{"compound": "CaCuO2", "space_group": "P4/mmm, no. 123", "system": "couplings: orders-hse06, transition: Néel, kelvin: 300", "method": "UppASD on a fit to orders in HSE06", "maximum spin-wave frequency at room temperature [THz]": 92.3, "highest-energy magnon linewidth at room temperature [THz]": 5.0, "Néel temperature used in the spin-dynamics simulation [K]": 931}
{"compound": "Fe8O9(OH)6", "space_group": "C2, no. 5", "system": "couplings: orders-hse06, transition: Néel, kelvin: 300", "method": "UppASD on a fit to orders in HSE06", "maximum spin-wave frequency at room temperature [THz]": 22.6, "highest-energy magnon linewidth at room temperature [THz]": 1.7, "Néel temperature used in the spin-dynamics simulation [K]": 746}
{"compound": "BaLaFeMoO6", "space_group": "Amm2", "system": "couplings: orders-hse06, transition: Néel, kelvin: 300", "method": "UppASD on a fit to orders in HSE06", "maximum spin-wave frequency at room temperature [THz]": 33.2, "highest-energy magnon linewidth at room temperature [THz]": 2.0, "Néel temperature used in the spin-dynamics simulation [K]": 596}
{"compound": "CuFe2O2F4", "space_group": "P42/mnm, no. 136", "system": "couplings: orders-hse06, transition: Néel, kelvin: 300", "method": "UppASD on a fit to orders in HSE06", "maximum spin-wave frequency at room temperature [THz]": 29.7, "highest-energy magnon linewidth at room temperature [THz]": 9.6, "Néel temperature used in the spin-dynamics simulation [K]": 374}
{"compound": "CaRu2O6", "space_group": "Pnma", "system": "couplings: orders-hse06, transition: Néel, kelvin: 300", "method": "UppASD on a fit to orders in HSE06", "maximum spin-wave frequency at room temperature [THz]": 21.9, "highest-energy magnon linewidth at room temperature [THz]": 2.1, "Néel temperature used in the spin-dynamics simulation [K]": 509}